crystal; system; method; remark; Ge-Cl distance at the transition state (a bond that the reaction forms) [Å]; Ge-H distance at the transition state (a bond that the reaction forms) [Å]; Cl-H distance at the transition state (a bond that the reaction breaks) [Å]; Ge-Ge distance at the transition state (a bond that the reaction breaks) [Å]
Ge(110), with one H on each top Ge atom; "etch step (*Ge)(*GeH)GeCl2 + HCl(g) → (*GeH)GeCl3 + *GeH (HCl breaking the Ge-Ge back bond; once the site has reacted with 1 HCl), 1.36 nm² cell"; r²SCAN+rVV10; the group breaks off before the etchant binds; 3.31; 2.48; 1.32; 4.22